Calculated properties

| formula | theory | remark | closest Al separation at the diffusion saddle point (lowest-barrier hop) [Å] | saddle-point height over the outermost atom of the clean surface, lowest-energy hopping path [Å] | absolute value of the Hirshfeld-projected spin moment on the adatom, easiest-hop TS [μ_B] |
|---|---|---|---|---|---|
| isolated Cu adatom on Al(111) whose top layer contains Ir at a fraction of 1/4 | r2SCAN+rVV10 | a lower site may have been missed; the added element's arrangement is assumed | 2.32 | 1.56 | 0.00 |